Q: What does PBE give for In2GaNAs2 (space group Imm2, No. 44) (+2.4% biaxial strain in the (010) plane)?
A: The lattice constant a is 4.015 Å, the lattice constant b is 12.07 Å, the lattice constant c is 5.744 Å, the density is 5.528 g/cm³, the mean distance to the nearest neighbour is 2.311 Å and the shortest distance from In to its first shell of neighbours is 2.207 Å.